Calculated properties

- adsorbate-free AlN(10-10), ordered monolayer of the sulfonic acid C8H18O3S (R-SO3H → RSO3* + H*, R = octyl, H* on a surface anion), 4.32 molecules per nm², 2 per cell: optB88-vdW on rev-vdW-DF2 geometries (remark: this kind of calculation missed its lab check; such changes were mostly too negative) change in work function on coating (the step in the vacuum level, with no band bending) -0.65 eV
- amorphous InGaZnO_x (In/Ga/Zn molar ratio 1/2/1), O atom (bonded to 1 In, 1 Ga and 1 Zn; 3.14 Å from the defect) at interstitial H (charge -1; as H on metal; nearest metals Ga at 1.6 Å, Zn at 2.2 Å, Zn at 2.6 Å, Ga at 3.1 Å and Ga at 3.2 Å): HSE06 on r²SCAN geometries (remark: such values missed their lab check; a learned potential made the glass; usually not the lowest form at this charge; includes a lasting rearrangement of the glass) quadrupole coupling C_Q of ¹⁷O 5.61 MHz